First-principles data

With r²SCAN+rVV10, we obtain for one CO molecule on free-standing monolayer h-BN with a six-atom hole (one ring) whose 6 rim atoms each carry one H a change in zero-point energy on going from the free gas to the transition state for passing through of 0.042 eV.